First-principles data

## m-zirconia, N$_{i}$ defect, spin-polarized, total moment 1 μB at charge state 0 and 0 μB at charge state -1, not the lowest-energy structure but a metastable one at charge state 0
HISS results
remark: one charge is never the lowest (negative U); the host also self-traps holes; such values missed their lab check
vertical emission energy if radiative (hole capture at charge -1): 1.42 eV
vertical photoionization energy (hole release from charge 0): 4.74 eV

## cubic Y2O3 in Ia-3, Co on Y's site, on the Y site with 6 O neighbours at a mean 2.28 Å, net spin 3 μB at charge +1 and 4 μB at charge 0, in a metastable form at charge +1
r²SCAN results
remark: the same atoms are lower as another defect; such energies were too low in their lab check
vertical emission energy if radiative (electron capture at charge +1): 2.90 eV

## zinc-blende GaAs in F-43m, interstitial W, net spin 2 μB at charge +2 and 1 μB at charge +1
DD-r2SCAN results
remark: such values missed their lab check
vertical emission energy if radiative (electron capture at charge +2): 0.72 eV
vertical photoionization energy (electron release from charge +1): 1.06 eV
vertical emission energy if radiative (hole capture at charge +1): 0.29 eV
vertical photoionization energy (hole release from charge +2): 0.63 eV

## gallium nitride, Sc$_{Ga}$-F$_{i}$ associate, net magnetization 1 μB (q = 0), 0 μB (q = -1)
r²SCAN results
remark: one charge is never the lowest (negative U); such energies were too low in their lab check
vertical emission energy if radiative (electron capture at charge 0): 0.46 eV
vertical photoionization energy (hole release from charge 0): 1.90 eV